DFT results

formula & system & functional & remark & result \\
\hline
low-cristobalite SiO$_2$(101) with 4.9 single silanol groups per square nanometre & reaction O-SiCl3* + NH3 → O-SiCl2(NH2)* + HCl (co-reactant's ligand exchange; following O-H* + SiCl4 → O-SiCl3* + HCl; the grafted Si is bonded to one O of the surface), 1.63 nm² cell & ωB97M-V//r2SCAN+rVV10 & r2SCAN+rVV10 missed its lab check on barriers & forward reaction barrier from the adsorbed state 0.52 eV; energy of the transition state above the separated reactants -0.15 eV; reverse barrier (from the adsorbed state) 0.52 eV; overall barrier height, largest energy difference between any state and a later, higher one, counting desorption 0.72 eV \\
otherwise clean Si(001)-2×1 & reaction SiH2Cl* → SiHCl* + H* (decomposition of an adsorbed fragment; the group's H moves to a surface Si atom that is bonded to its site, and its Si atom bonds to a surface Si atom that is bonded to its site) at neighbouring atoms of two dimers in one row (Si-SiH2Cl and Si-Cl), 2.36 nm² cell & RPBE//r2SCAN+rVV10 & r2SCAN+rVV10 missed its lab check on barriers; a bare dimer is flat rather than buckled in some state & ΔE‡ 0.62 eV; reverse activation barrier E$_a$(rev) 0.56 eV \\